Calculated properties

r²SCAN gives PIN (Pb$_{2}$InNbO$_{6}$) (space group Fm$\bar{3}$m) an average volume per atom of 14 Å3/atom.